Q: What does r2SCAN+rVV10 give for the reaction Si-C + H2O → Si-OH + H-C of one molecule with one Si-C bond in non-crystalline SiOCN with 11 atom % H (represented by Si₄₀O₄₀N₁₈C₁₀H₁₄) (at one 1.88 Å bond picked as typical, with the attacked Si bonded to 2 O, 1 N and 1 C, and the leaving C to 2 H and 2 Si at angles of 106°, 106° and 129° to the bond, at the transition state) (remark: the glass is a bond-switching model)?
A: The imaginary wavenumber ν̃‡ with the spectator glass atoms fixed is 1176 cm-1, the leaving-group distance d(Si–C_lg) at the attacked Si is 2.13 Å, the separation between the Si under attack and the incoming molecule's O is 1.78 Å, the distance d(O–H) between the molecule's O and the H being transferred is 1.12 Å and the C(leaving)–H(transferred) distance is 1.47 Å.

Q: What does r2SCAN+rVV10 give for the reaction B-C + NH3 → B-NH2 + H-C of one molecule with one B-C bond in non-crystalline SiBCN with 8 atom % H (represented by Si₂₈B₂₄N₅₄C₈H₁₀) (at one 1.62 Å bond picked as typical, with the attacked B bonded to 2 N and 1 C, and the leaving C to 3 B and 1 Si at angles of 104°, 113° and 133° to the bond, at the transition state) (remark: the glass is a bond-switching model)?
A: The imaginary wavenumber ν̃‡ with the spectator glass atoms fixed is 1114 cm-1, the leaving-group distance d(B–C_lg) at the attacked B is 2.71 Å, the separation between the B under attack and the incoming molecule's N is 1.50 Å, the distance d(N–H) between the molecule's N and the H being transferred is 1.28 Å and the C(leaving)–H(transferred) distance is 1.41 Å.

Task: estimate the r2SCAN+rVV10 result for the reaction Si-H + CH3OH → Si-OCH3 + H2 of one molecule with one Si-H bond in hydrogenated amorphous silicon nitride (SiN:H) with 20% H (modelled as Si44N62H26) (at one 1.49 Å bond picked for a low product, with the attacked Si bonded to 1 H and 3 N, and the leaving H to 1 Si, at the transition state) (remark: the glass is a bond-switching model).
Answer: imaginary wavenumber ν̃‡ with the spectator glass atoms fixed 1052 cm-1, leaving-group distance d(Si–H_lg) at the attacked Si 1.67 Å, separation between the Si under attack and the incoming molecule's O 1.87 Å, distance d(O–H) between the molecule's O and the H being transferred 1.13 Å and H–H distance between the leaving and transferred atoms 1.08 Å

Q: What does r2SCAN+rVV10 give for the reaction Si-CH3 + H2 → Si-H + CH4 of one molecule with one Si-CH3 bond in low-k organosilicate glass (SiCOH) with a 1:3 CH3:Si ratio (Si₃₀C₁₀O₅₅H₃₀ supercell) (transition state for one representative 1.83 Å Si–C bond, attacked Si coordinated by 3 O and 1 C, leaving C by 3 H and 1 Si at 109°, 111° and 113° to that bond) (remark: the glass is a bond-switching model; other bonds change too)?
A: The imaginary wavenumber ν̃‡ with the spectator glass atoms fixed is 1129 cm-1, the leaving-group distance d(Si–C_lg) at the attacked Si is 2.09 Å, the Si–H distance (attacked atom to the molecule's attacking atom) is 1.67 Å, the r(attacking H···transferred H) is 1.19 Å and the C(leaving)–H(transferred) distance is 1.31 Å.

Task: estimate the r2SCAN+rVV10 result for the reaction Si-C + H2 → Si-H + H-C of one molecule with one Si-C bond in amorphous SiCN:H dielectric whose H atomic fraction is 39% (represented by Si₃₆N₂₂C₂₈H₅₄) (at one 1.89 Å bond picked for a low product, with the attacked Si bonded to 1 H, 1 N and 2 C, and the leaving C to 1 H and 3 Si at angles of 90°, 110° and 146° to the bond, at the transition state) (remark: the glass is a bond-switching model).
Answer: imaginary wavenumber ν̃‡ with the spectator glass atoms fixed 944 cm-1, leaving-group distance d(Si–C_lg) at the attacked Si 2.19 Å, Si–H distance (attacked atom to the molecule's attacking atom) 1.71 Å, r(attacking H···transferred H) 1.19 Å and C(leaving)–H(transferred) distance 1.29 Å

Task: estimate the r2SCAN+rVV10 result for the reaction Si-CH3 + HF → Si-F + CH4 of one molecule with one Si-CH3 bond in a-SiC:H (42 at.% H, Si₄₀C₄₄H₆₀) (at one 1.88 Å bond picked for a low transition state, with the attacked Si bonded to 2 C and 2 Si, and the leaving C to 3 H and 1 Si at angles of 108°, 109° and 114° to the bond, at the transition state) (remark: the glass is a bond-switching model).
Answer: imaginary wavenumber ν̃‡ with the spectator glass atoms fixed 755 cm-1, leaving-group distance d(Si–C_lg) at the attacked Si 2.18 Å, separation between the Si under attack and the incoming molecule's F 2.20 Å, distance d(F–H) between the molecule's F and the H being transferred 1.24 Å and C(leaving)–H(transferred) distance 1.31 Å

Task: estimate the r2SCAN+rVV10 result for the reaction Si-O + H2O → Si-OH + H-O of one molecule with one Si-O bond in low-k organosilicate glass (SiCOH) with a 2:3 CH3:Si ratio (Si₂₇C₁₈O₄₅H₅₄ supercell) (at one 1.64 Å bond picked for a low product, with the attacked Si bonded to 3 O and 1 C, and the leaving O to 2 Si at an angle of 140° to the bond, at the transition state) (remark: the glass is a bond-switching model).
Answer: imaginary wavenumber ν̃‡ with the spectator glass atoms fixed 453 cm-1, leaving-group distance d(Si–O_lg) at the attacked Si 1.90 Å, separation between the Si under attack and the incoming molecule's O 1.86 Å, distance d(O–H) between the molecule's O and the H being transferred 1.34 Å and O(leaving)–H(transferred) distance 1.09 Å

Task: estimate the r2SCAN+rVV10 result for the reaction Si-O + NH3 → Si-NH2 + H-O of one molecule with one Si-O bond in amorphous SiO2 of ordinary density, built by bond switching (at one 1.62 Å bond picked as typical, with the attacked Si bonded to 4 O, and the leaving O to 2 Si at an angle of 157° to the bond, at the transition state) (remark: the glass is a bond-switching model).
Answer: imaginary wavenumber ν̃‡ with the spectator glass atoms fixed 303 cm-1, leaving-group distance d(Si–O_lg) at the attacked Si 2.54 Å, separation between the Si under attack and the incoming molecule's N 1.81 Å, distance d(N–H) between the molecule's N and the H being transferred 1.13 Å and O(leaving)–H(transferred) distance 1.40 Å

Task: estimate the r2SCAN+rVV10 result for the reaction Si-O + H2 → Si-H + H-O of one molecule with one Si-O bond in a-HfSiO₄ (at one 1.62 Å bond picked for a low transition state, with the attacked Si bonded to 4 O, and the leaving O to 1 Si and 2 Hf at angles of 98° and 155° to the bond, at the transition state) (remark: a learned potential made the glass; other bonds change too; the attacked bond doesn't fully break).
Answer: imaginary wavenumber ν̃‡ with the spectator glass atoms fixed 579 cm-1, leaving-group distance d(Si–O_lg) at the attacked Si 1.65 Å, Si–H distance (attacked atom to the molecule's attacking atom) 2.30 Å, r(attacking H···transferred H) 1.08 Å and O(leaving)–H(transferred) distance 1.15 Å

Task: estimate the r2SCAN+rVV10 result for the reaction Si-N + H2O → Si-OH + H-N of one molecule with one Si-N bond in a-Hf₂Si₂O₅N₂ (at one 1.69 Å bond picked for a low transition state, with the attacked Si bonded to 3 O and 1 N, and the leaving N to 1 Si and 3 Hf at angles of 95°, 97° and 138° to the bond, at the transition state) (remark: a learned potential made the glass; other bonds change too; the attacked bond doesn't fully break).
Answer: imaginary wavenumber ν̃‡ with the spectator glass atoms fixed 691 cm-1, leaving-group distance d(Si–N_lg) at the attacked Si 1.74 Å, separation between the Si under attack and the incoming molecule's O 2.63 Å, distance d(O–H) between the molecule's O and the H being transferred 1.20 Å and N(leaving)–H(transferred) distance 1.33 Å

Q: What does r2SCAN+rVV10 give for the reaction Si-C + H2 → Si-H + H-C of one molecule with one Si-C bond in Si₃₂C₁₆O₄₈H₃₂ model of organosilicate glass (SiCOH) in which one bridge in four is CH₂ (transition state for one representative 1.86 Å Si–C bond, attacked Si coordinated by 2 O and 2 C, leaving C by 2 H and 2 Si at 107°, 110° and 115° to that bond) (remark: the glass is a bond-switching model; other bonds change too)?
A: The imaginary wavenumber ν̃‡ with the spectator glass atoms fixed is 1050 cm-1, the leaving-group distance d(Si–C_lg) at the attacked Si is 2.24 Å, the Si–H distance (attacked atom to the molecule's attacking atom) is 1.67 Å, the r(attacking H···transferred H) is 1.14 Å and the C(leaving)–H(transferred) distance is 1.31 Å.

Q: What does r2SCAN+rVV10 give for the reaction Si-N + H2O → Si-OH + H-N of one molecule with one Si-N bond in amorphous SiCN:H dielectric whose H atomic fraction is 21% (represented by Si₄₆N₃₂C₂₆H₂₈) (at one 1.84 Å bond picked for a low transition state, with the attacked Si bonded to 1 N and 3 C, and the leaving N to 3 Si at angles of 84° and 132° to the bond, at the transition state) (remark: the glass is a bond-switching model)?
A: The imaginary wavenumber ν̃‡ with the spectator glass atoms fixed is 411 cm-1, the leaving-group distance d(Si–N_lg) at the attacked Si is 2.25 Å, the separation between the Si under attack and the incoming molecule's O is 1.83 Å, the distance d(O–H) between the molecule's O and the H being transferred is 1.03 Å and the N(leaving)–H(transferred) distance is 1.59 Å.

Q: What does r2SCAN+rVV10 give for the reaction Si-Si + H2O → Si-OH + H-Si of one molecule with one Si-Si bond in hydrogenated amorphous Si network (H₁₂Si₁₀₈) in which 10% of the atoms are H (at one 2.43 Å bond picked for a low transition state and for a low product, with the attacked Si bonded to 4 Si, and the leaving Si to 4 Si at angles of 62°, 91° and 119° to the bond, at the transition state) (remark: a learned potential made the glass; the highest of 2 saddles)?
A: The imaginary wavenumber ν̃‡ with the spectator glass atoms fixed is 128 cm-1, the internuclear distance r(Si–Si), attacked atom to leaving atom is 2.83 Å, the separation between the Si under attack and the incoming molecule's O is 1.86 Å, the distance d(O–H) between the molecule's O and the H being transferred is 1.01 Å and the Si(leaving)–H(transferred) distance is 2.91 Å.

Task: estimate the r2SCAN+rVV10 result for the reaction Si-H + H2O → Si-OH + H2 of one molecule with one Si-H bond in Si₅₂N₅₆H₁₆ model of Si-rich a-SiN:H with 13% hydrogen content (at one 1.49 Å bond picked for a low transition state, with the attacked Si bonded to 1 H, 2 N and 1 Si, and the leaving H to 1 Si, at the transition state) (remark: the glass is a bond-switching model).
Answer: imaginary wavenumber ν̃‡ with the spectator glass atoms fixed 1123 cm-1, leaving-group distance d(Si–H_lg) at the attacked Si 1.71 Å, separation between the Si under attack and the incoming molecule's O 1.86 Å, distance d(O–H) between the molecule's O and the H being transferred 1.16 Å and H–H distance between the leaving and transferred atoms 1.11 Å

Task: estimate the r2SCAN+rVV10 result for the reaction P-O + H2O → P-OH + H-O of one molecule with one P-O bond in P2O5-SiO2 glass with an atomic ratio Si:P of 8:1 (model composition Si₃₂P₄O₇₄) (at one 1.58 Å bond picked for a low transition state and for a low product, with the attacked P bonded to 4 O, and the leaving O to 1 P and 1 Si at an angle of 147° to the bond, at the transition state) (remark: the glass is a bond-switching model; the highest of 2 saddles; the H passes by way of another atom; a higher saddle may lie on the way).
Answer: imaginary wavenumber ν̃‡ with the spectator glass atoms fixed 1096 cm-1, leaving-group distance d(P–O_lg) at the attacked P 1.58 Å, separation between the P under attack and the incoming molecule's O 2.01 Å, distance d(O–H) between the molecule's O and the H being transferred 1.25 Å and O(leaving)–H(transferred) distance 2.80 Å

Task: estimate the r2SCAN+rVV10 result for the reaction P-O + H2O → P-OH + H-O of one molecule with one P-O bond in borophosphosilicate glass (Si₂₈B₆P₄O₇₅, B:P:Si = 3:2:14) (at one 1.58 Å bond picked for a low product, with the attacked P bonded to 4 O, and the leaving O to 1 P and 1 Si at an angle of 122° to the bond, at the transition state) (remark: the glass is a bond-switching model; other bonds change too).
Answer: imaginary wavenumber ν̃‡ with the spectator glass atoms fixed 964 cm-1, leaving-group distance d(P–O_lg) at the attacked P 1.82 Å, separation between the P under attack and the incoming molecule's O 1.75 Å, distance d(O–H) between the molecule's O and the H being transferred 1.14 Å and O(leaving)–H(transferred) distance 1.33 Å